Computed values

formula; system; theory; remark; core-level Hf 4f7/2 binding-energy shift (relative to the substrate's own line) [eV]
(001)-oriented monoclinic HfO2 after surface hydroxylation (7.6 × 10¹⁴ OH/cm² in bridging sites); "Hf atom (in C8H25HfN4; bonded to 4 N, and to 2 O of the surface) of reacted Hf(NMe2)4 (turned into C8H25HfN4 (with H from the slab, on Hf and O)), coverage 0.95 per nm²"; PBEsol ΔSCF on r2SCAN+rVV10 geometries; "its lab check passed, but had no case like this; other products may be lower; less sure for a transition metal in a compound"; -0.29